We ran transition-state theory on rev-vdW-DF2//r2SCAN+rVV10 on the reaction O-H* + Hf(MeCp)2Me2 → O-Hf(MeCp)Me2* + MeCpH (Hf(MeCp)2Me2 = dimethylbis(methylcyclopentadienyl)hafnium) at a full inhibitor layer of acetylacetone (enol) (bound by Hacac + OH* → C5H7O2* + H2O; 3.3 per nm²) on a-HfO2 with a surface OH coverage of 6.7 per nm² (lateral cell area 1.19 nm², under 10 Pa of gas) (remark: not checked against measurements; from a constrained structure, not a true saddle; one patch of a glass that a learned potential made; with estimated vibrations) and found that its common logarithm of the forward reaction rate coefficient (per second, from the adsorbed state) at 250 °C is -34.7.
When Mo(CO)6 adsorbed on a full inhibitor layer of (dimethylamino)dimethyl(octyl)silane (bound by SiMe2(nOct)(NMe2) + H* → SiC10H23* + C2H7N; 2.8 per nm²) on a-SiO2 with a surface OH coverage of 4.1 per nm² (lateral cell area 1.45 nm², under 10 Pa of gas) is calculated with transition-state theory on HSE06-D3(BJ)//r2SCAN+rVV10 (remark: not checked against measurements; one patch of a glass that a learned potential made; the slab has a lower form; with estimated vibrations), the log10 θ_eq of the intact molecule at 250 °C, neglecting reactions is -5.8.
When the reaction ZrCl4 → ZrCl3* + Cl* at a full inhibitor layer of butanethiol (bound by BuSH → C4H9S* + ½ H2; 6.1 per nm²) on clean W(110) surface (cell footprint 1.48 nm²) is calculated with optB88-vdW//r2SCAN+rVV10 (remark: not checked against measurements; the top may be a constrained point on the way into the layer), the apparent barrier (transition state vs. separated reactants) is 3.57 eV.
When the reaction O-H* + MoO2(acac)2 → O-MoO2(acac)* + Hacac (MoO2(acac)2 = bis(acetylacetonato)dioxomolybdenum) on TiN(111), with a full layer of O in the places of the next N, and H on one O in three (1.62 nm² cell) is calculated with optB88-vdW//r2SCAN+rVV10 (remark: r2SCAN+rVV10 missed its lab check on barriers; a structure isn't fully relaxed; includes a rearrangement of the surface; other bonds change too; the path was followed in a higher electronic state), the E_a from the adsorbed state is 1.59 eV.
We ran transition-state theory on r2SCAN+rVV10 on the reaction Ru(tmm)(CO)3 → C7H5O3Ru* + H* (by C-H scission, on the surface's metal atoms; Ru(tmm)(CO)3 = tricarbonyl(trimethylenemethane)ruthenium) on c(2×2)-Cl phase on Cu(100), half a monolayer in the fourfold hollow sites (lateral cell area 1.01 nm², under 10 Pa of gas) (remark: this method missed its lab check on sticking probabilities; a higher saddle may lie on the way; assumes that the H is carried off; with estimated vibrations) and found that its common logarithm of the net per-site reaction rate in s⁻¹ at 150 °C, competition from other reactions ignored is -28.1, its common logarithm of the net per-site reaction rate in s⁻¹ at 250 °C, competition from other reactions ignored is -22.9, its common logarithm of the net per-site reaction rate in s⁻¹ at 350 °C, competition from other reactions ignored is -19.3 and its common logarithm of the net per-site reaction rate in s⁻¹ at 450 °C, competition from other reactions ignored is -16.7.
When the reaction HfCl4 → HfCl3* + Cl* at a full inhibitor layer of (dimethylamino)trimethylsilane (bound by SiMe3(NMe2) → SiC3H9* + C2H6N*; 1.1 per nm²) on Ru(0001) surface covered by a quarter monolayer of oxygen on hcp sites in a (2×2) pattern (lateral cell area 1.76 nm², under 10 Pa of gas) is calculated with transition-state theory on optB88-vdW//r2SCAN+rVV10 (remark: not checked against measurements; with estimated vibrations), the Arrhenius parameter E_a for the rate constant from the adsorbed state at 250 °C is 0.33 eV, the common logarithm of the forward reaction rate coefficient (per second, from the adsorbed state) at 250 °C is 9.9, the log10 of the reverse rate constant in s⁻¹ at 250 °C is 12.6 and the log10 of the site-normalized forward reaction rate in s⁻¹ at 250 °C, treating the reaction as irreversible is 4.1.